Simulation summary

1. ZrTiSn2S8, sheet, +1.5% biaxial strain in its plane: MACE-MPA-0 (machine-learned potential) energy relative to the unstrained cell 4.589 meV/atom, mean in-plane stress, positive in tension 1.214 N/m
2. cubic potassium niobium oxide, uniaxially strained by +2.4% along [111]: PBEsol energy relative to the unstrained cell 5.264 meV/atom, uniaxial stress, positive in tension 5.747 GPa
3. rhombohedral FeNi (R-3m, #166), (0001) biaxial strain, ε = +1%: EAM (force field) energy relative to the unstrained cell 2.436 meV/atom, mean in-plane stress, positive in tension 3.522 GPa
4. rhombohedral HgZnTe2 (R3m, #160), (0001) biaxial strain, ε = -1%: r2SCAN+SOC energy relative to the unstrained cell 1.632 meV/atom, mean in-plane stress, positive in tension -0.840 GPa
5. tetragonal Ru2CeSi2 (I4/mmm, #139), (100) biaxial strain, ε∥ = -3%, ε⊥ = 0: MACE-MPA-0 (machine-learned potential) energy relative to the unstrained cell 28.73 meV/atom, mean in-plane stress, positive in tension -9.535 GPa
6. cubic TiZrBa2O6 (Fm-3m, #225), (001) biaxial strain, ε∥ = +1.5%, ε⊥ = 0: PET-OMat-S (machine-learned potential) energy relative to the unstrained cell 6.982 meV/atom, mean in-plane stress, positive in tension 5.088 GPa
7. 1T-hafnium(IV) selenide, (0001) biaxial strain, ε = -1.5%: optB86b-vdW energy relative to the unstrained cell 5.178 meV/atom, mean in-plane stress, positive in tension -2.221 GPa
8. orthorhombic NiFe5 (Cmmm, #65), (001) biaxial strain, ε = +0.75%: EAM (force field) energy relative to the unstrained cell 1.496 meV/atom, mean in-plane stress, positive in tension 2.790 GPa
9. tetragonal Ta2La3N3O4 (I-4m2, #119), uniaxially strained by -2.25% along [110]: PET-OMat-S (machine-learned potential) energy relative to the unstrained cell 3.142 meV/atom, uniaxial stress, positive in tension -3.160 GPa
10. 3C-carborundum (F-43m, #216), uniaxial ε_[001] = -1.5%, ε⊥ = 0: MEAM (force field) energy relative to the unstrained cell 2.920 meV/atom, uniaxial stress, positive in tension -6.067 GPa
11. orthorhombic TiSi2O6 (C222, #21), (001) biaxial strain, ε = +1%: rigid-ion Morse (force field) energy relative to the unstrained cell 1.130 meV/atom, mean in-plane stress, positive in tension 1.164 GPa
12. rhombohedral SnZnAsSb (R3m, #160), uniaxial ε_[1-100] = +2%, ε⊥ = 0: PET-OMAD-S (machine-learned potential) energy relative to the unstrained cell 2.995 meV/atom, uniaxial stress, positive in tension 1.696 GPa
13. trigonal SnSi3 (P3m1, #156), uniaxially strained by +2.4% along [1-100]: r²SCAN energy relative to the unstrained cell 5.667 meV/atom, uniaxial stress, positive in tension 3.170 GPa
14. MnCo7 (Cmm2), +3% uniaxial strain along [100], other dimensions held: MACE-MPA-0 (machine-learned potential) energy relative to the unstrained cell 7.102 meV/atom, uniaxial stress, positive in tension 6.609 GPa
15. monoclinic NbTaO5 (Pm, #6), uniaxially strained by +2% along [001]: MACE-MPA-0 (machine-learned potential) (remark: doubtful) energy relative to the unstrained cell 1.926 meV/atom, uniaxial stress, positive in tension 2.108 GPa
16. cubic strontium titanium oxide, (001) biaxial strain, ε∥ = +1.6%, ε⊥ = 0: PET-OMat-S (machine-learned potential) energy relative to the unstrained cell 7.555 meV/atom, mean in-plane stress, positive in tension 5.929 GPa
17. monoclinic scandium orthoaluminate (Cm, #8), uniaxially strained by -1.6% along [100]: SevenNet-l3i5 (machine-learned potential) energy relative to the unstrained cell 1.237 meV/atom, uniaxial stress, positive in tension -2.216 GPa
18. trigonal GaIn7TeSe7 (P3m1, #156), [11-20], [1-100] shear strain component = +3%: PET-MAD-S 1.6+D3(BJ) (machine-learned potential) energy relative to the unstrained cell 1.973 meV/atom, shear stress 0.705 GPa
19. hexagonal W3HfC2 (P6_3/mmc, #194), (0001) biaxial strain, ε = -1%: PET-OMAD-S (machine-learned potential) energy relative to the unstrained cell 2.579 meV/atom, mean in-plane stress, positive in tension -3.132 GPa
20. rhombohedral Co4GeSi3 (R3, #146), uniaxially strained by +1.5% along [0001]: MACE-MPA-0 (machine-learned potential) energy relative to the unstrained cell 2.346 meV/atom, uniaxial stress, positive in tension 4.446 GPa
21. tetragonal Sn2GeSiO8 (I-4, #82), (100) biaxial strain, ε = +0.75%: PBEsol energy relative to the unstrained cell 0.754 meV/atom, mean in-plane stress, positive in tension 1.869 GPa
22. orthorhombic hafnium dioxide (Pca2_1, #29), (001) biaxial strain, ε∥ = -3.6%, ε⊥ = 0: PBE energy relative to the unstrained cell 53.37 meV/atom, mean in-plane stress, positive in tension -22.39 GPa
23. aktashite (Hg3Cu6As4S12), uniaxial ε_[0001] = +3%, ε⊥ = 0: MACE-MPA-0+D3(BJ) (machine-learned potential) energy relative to the unstrained cell 5.208 meV/atom, uniaxial stress, positive in tension 2.724 GPa
24. monoclinic Ta5ZrC6 (P2/m, #10), (001) biaxial strain, ε = -3%: PET-OMAD-S (machine-learned potential) energy relative to the unstrained cell 29.52 meV/atom, mean in-plane stress, positive in tension -14.98 GPa